Computed values

| Formula | Space group | Functional | E_surf [J/m^2] |
|---|---|---|---|
| Sr2Al2HfO7(1 0 1) surface | P-421m | DFT-r2SCAN | 1.26 |